PBEsol gives CrIr [P4/mmm] (remark: doubtful: the cells may be in different spin or electronic states, so their differences needn't come from the stated change) a density of states within about 0.2 eV of the Fermi energy of 0.926 states/eV per atom.

PBEsol predicts that the tetragonal IrRu₃Hf₄ (100) surface [I4/mmm] (11.4 Å thick film) has a density of states within about 0.2 eV of the Fermi energy of 0.516 states/eV per atom.